DFT results

According to r²SCAN, LiZrPtIn in F-43m (+2% biaxial strain in the (001) plane) has a calculated minimum vertical band gap of 1.723 eV.